DFT results

Crystal, System, Theory, Electron affinity (EA) [eV]
hieratite (potassium hexafluorosilicate), "(110) surface, film thickness 5.7 Å", PBEsol, 1.4